{"formula": "the reaction cyclo[C(CHCO)CHCHCHCH]* → cyclo[C(CH)CHCHCHCH]* + CO* on Rh(100)", "xc": "RPBE//rev-vdW-DF2", "transition-state energy relative to the adsorbed reactant [eV]": 0.36}
{"formula": "surface reaction N2H4(ads) → NH2NH(ads) + H(ads) on Cp-covered Ir(111) (1.9 Cp nm⁻²)", "case": "cell cross-section 1.61 nm^2", "xc": "RPBE//rev-vdW-DF2", "remark": "the layer has a lower arrangement that the search missed", "transition-state energy relative to the adsorbed reactant [eV]": 1.05, "transition-state energy relative to the separately adsorbed products [eV]": 0.93}